r2SCAN meta-GGA predicts that SrSeF (Immm) has a strontium electric field gradient (Vzz) of -5.53 ×10²¹ V/m², an EFG asymmetry parameter η at the Sr site of 0.03, a Sr quadrupolar coupling constant CQ (absolute value) of 40.8 MHz, a Sr NQR frequency ν_NQR (highest line) of 6.80 MHz, a selenium electric field gradient (Vzz) of 58.4 ×10²¹ V/m² and an EFG asymmetry parameter η at the Se site of 0.02.

r2SCAN meta-GGA predicts that In4CuSc5 (P4/mmm) has a reflectivity for light of wavelength 450 nm of 51 %, a reflectivity for light of wavelength 550 nm of 49 %, a reflectivity for light of wavelength 633 nm of 47 % and a reflectivity for light of wavelength 650 nm of 47 %.

r²SCAN+U predicts that Na2MnCrF7 (P3121) has a magnetic moment per atom of 0.18 Bohr magnetons per atom.

r2SCAN meta-GGA predicts that Cs2SiB4O9 (C2) has an energy above the convex hull of 0.0 meV atom⁻¹, a cohesive energy of the solid of 6.19 eV/atom and a density ρ of 3.51 g/cm3.

r2SCAN meta-GGA predicts that Au2CuPt (P4/mmm) has a platinum 5d density of states at the Fermi energy per eV per platinum atom of 0.55, a copper 3d density of states at the Fermi energy per eV per copper atom of 0.22 and a gold 5d density of states at the Fermi energy per eV per gold atom of 0.20.

r2SCAN meta-GGA gives Re6Ba2S11 (R-3c) a second-order elastic constant C11 of 88.4 GPa, a second-order elastic constant C12 of 33.9 GPa, a second-order elastic constant C13 of 46.5 GPa, a second-order elastic constant C33 of 157 GPa, a second-order elastic constant C44 of 38.5 GPa and a second-order elastic constant C14 of -4.3 GPa.

r2SCAN meta-GGA predicts that Re3U2Si5 (P4/mnc) has an average Bader charge of U of 1.47 e, an average Bader charge of Re of -0.68 e and an average Bader charge of Si of -0.18 e.

r²SCAN+rVV10 predicts that VAg2Se4 (P-42m) has a density of electronic states at εF of 0.52 per eV per atom.

r2SCAN meta-GGA gives SrCu2GaSe4 (I-42m) an Im ε_inter at ħω = 3 eV of 7.1 and an Im ε_inter at ħω = 5 eV of 6.2.

r2SCAN meta-GGA gives ZnRhTb (Pnma) a Rh–Zn nearest-neighbor distance of 2.61 angstrom and a Tb–Rh nearest-neighbor distance of 2.90 angstrom.

r2SCAN meta-GGA gives LaPd4Au (Cmmm) (remark: metallic, and in good metals electrons carry most of the heat) a Pugh ratio (K/G) of 2.90, a longitudinal speed of sound of 4.23 km/s, a vt of 2.06 km/s, a Debye velocity of 2.31 km/s, a TD of 258 K and a minimum phonon thermal conductivity of 0.65 W m⁻¹ K⁻¹.

r2SCAN meta-GGA gives ordered Mg0.5Hg0.5S (P3m1) a magnesium electric field gradient (Vzz) of 0.24 ×10²¹ V/m², an EFG asymmetry parameter η at the Mg site of 0.00, a Mg quadrupolar coupling constant CQ (absolute value) of 1.17 MHz and a Mg NQR frequency ν_NQR (highest line) of 0.350 MHz.

r²SCAN+U gives FePO4 (Pbca) an energy above the convex hull of 30 meV atom⁻¹ and a density ρ of 2.63 g/cm3. Measurements on it find a density of 2.663 g/cm³ (ζ, crystal structure).

r2SCAN meta-GGA predicts that NiAsP (P21/c) has a ⟨V_Bader⟩(Ni) of 11.0 Å^3, a ⟨V_Bader⟩(As) of 17.6 Å^3 and a ⟨V_Bader⟩(P) of 16.3 Å^3.

r2SCAN meta-GGA gives SrAg3Zn (P63/mmc) an intraband plasma frequency of 4.85 eV, a root mean square (RMS) electron velocity on the Fermi surface of 7.24 ×10⁵ m/s, a ρλ of 16.7 ×10⁻¹⁶ Ω m², a minimum unscreened plasma frequency of 4.59 eV, a largest principal plasma frequency of 4.98 eV and a ρλ along the most favorable axis of 16.3 ×10⁻¹⁶ Ω m².

r2SCAN meta-GGA predicts that Al5Sc4Sr (P4/mmm) has a real part of the dielectric function at 633 nm of -0.40 and an imaginary part of the dielectric function at 633 nm of 25.

HSE06 hybrid DFT gives Sm2Se5O13 (P21/c) (remark: 4f levels left out) a computed min. direct gap of 5.14 eV.

r2SCAN meta-GGA predicts that SnCa2S3 (Immm) has an electron density-of-states effective mass of 0.92 mₑ, a NC (300 K) of 2.2e+19 per cm³, an energy distance from the lowest conduction band to the next of 0.44 eV, an effective mass of holes of 0.34 mₑ, a mh* (DOS) of 1.4 mₑ and an effective density of states in the valence band at 300 K of 4e+19 per cm³.

r²SCAN+rVV10 predicts that Ta2K4S11 (P-1) has an electron effective mass m* of 3.80 mₑ.

r²SCAN+U+rVV10 shifted to the HSE06 gap predicts that Co2PoO3Cl2 (P21/m) has a photon energy hν at the 1 per micron onset of direct absorption of 4.11 eV, a computed absorption onset relative to the band gap of 0.13 eV, a photon energy hν at the 10 per micron onset of direct absorption of 4.63 eV, an absorption coefficient at 589 nm from direct transitions of 0.00 per μm and a photovoltaic efficiency limit of a 0.5 μm film from direct optical transitions of 0.0 %.

r2SCAN meta-GGA gives BaMg9Al2 (I41/amd) a real part of the dielectric function at 633 nm of -22 and an imaginary part of the dielectric function at 633 nm of 26.

r2SCAN meta-GGA gives InCuHf (Cmcm) an average Bader charge of Hf of 1.12 e, an average Bader charge of Cu of -0.73 e and an average Bader charge of In of -0.39 e.

r2SCAN meta-GGA predicts that Mn8Si (Fmm2) has a worst-axis ρ0λ of 16.1 ×10⁻¹⁶ Ω m² and a degree of transport spin polarisation of 3 %.

r2SCAN meta-GGA predicts that Au2Pd8Rh (C2/m) has an occupation n_4d per Rh atom of 8.2, an occupied Rh 4d band center relative to the Fermi level of -2.37 eV, an occupation n_4d per Pd atom of 9.3, an occupied Pd 4d band center relative to the Fermi level of -2.45 eV, an occupation n_5d per Au atom of 9.7 and an occupied Au 5d band center relative to the Fermi level of -4.25 eV.

r²SCAN+rVV10 predicts that K6HBr5 (C2/m) has an effective mass of holes in the [101] direction of 23 mₑ, a mh* along b of 37 mₑ and an effective mass of holes in the [10−1] direction of 42 mₑ.

r2SCAN meta-GGA predicts that Tl3Cs2F5 (C2/m) has an energy above the convex hull of 45 meV atom⁻¹, a cohesive energy of the solid of 3.43 eV/atom, a density ρ of 6.75 g/cm3 and a formation energy with SOC of -2.176 eV/atom.

r2SCAN meta-GGA gives Fe3Rh4Zn (R-3m) a second-order elastic constant C11 of 366 GPa, a second-order elastic constant C12 of 143 GPa, a second-order elastic constant C13 of 127 GPa, a second-order elastic constant C33 of 377 GPa, a second-order elastic constant C44 of 93.3 GPa and a second-order elastic constant C14 of -20.3 GPa.

r2SCAN meta-GGA gives Sr2ZrNbO6 (P4/mmm) an intraband plasma frequency of 2.68 eV, a root mean square (RMS) electron velocity on the Fermi surface of 5.36 ×10⁵ m/s, a ρλ of 37.6 ×10⁻¹⁶ Ω m², a minimum unscreened plasma frequency of 0.29 eV, a largest principal plasma frequency of 3.27 eV and a ρλ along the most favorable axis of 25.2 ×10⁻¹⁶ Ω m².

r2SCAN meta-GGA gives ZrAsTe (Immm) a worst-axis ρ0λ of 173 ×10⁻¹⁶ Ω m².

r2SCAN meta-GGA gives Hf2CAs (R3m) a Hf–C nearest-neighbor distance of 2.30 angstrom and a Hf–As nearest-neighbor distance of 2.72 angstrom.

HSE06 hybrid DFT gives ScNiLa2S5 (Cmc21) a magnitude of the largest Ni magnetic moment within atomic spheres of 0.90 μB.

r²SCAN shifted to the HSE06 gap gives ZrSrGe2O7 (C2) a n at 589 nm along the indicatrix axis 14° from the crystallographic c axis of 1.80, an index of refraction for b-polarized light (589 nm) of 1.82 and a principal refractive index at 589 nm (24° from a) of 1.84.